{"compound": "ZnO2", "space_group": "Pa-3", "system": "+3% biaxial strain in the (001) plane", "method": "PBEsol", "energy relative to the unstrained cell [meV/atom]": 11.99, "mean in-plane stress, positive in tension [GPa]": 6.181}
{"compound": "Ba4Ge3O10", "space_group": "I4/mmm", "system": "-1.5% uniaxial strain along [110]", "method": "PBEsol", "energy relative to the unstrained cell [meV/atom]": 2.367, "uniaxial stress, positive in tension [GPa]": -3.931}
{"compound": "InGa₂AlAs₄", "space_group": "Amm2, no. 38", "system": "ε_[100] = -1%, uniaxial", "method": "r2SCAN-L", "energy relative to the unstrained cell [meV/atom]": 0.643, "uniaxial stress, positive in tension [GPa]": -1.044}
{"compound": "PbCd₂ZnSe₄", "space_group": "Pm, no. 6", "system": "under biaxial strain of +1.2% in the (001) plane", "method": "SevenNet-0 (machine-learned potential)", "energy relative to the unstrained cell [meV/atom]": 1.326, "mean in-plane stress, positive in tension [GPa]": 0.572}